DFT results

With r²SCAN+rVV10, we obtain for K8I3Br4Cl (R-3m) a mean Bader atomic volume of potassium of 22.4 Å^3, a mean Bader atomic volume of iodine of 59.2 Å^3, a mean Bader atomic volume of bromine of 49.1 Å^3 and a mean Bader atomic volume of chlorine of 44.5 Å^3.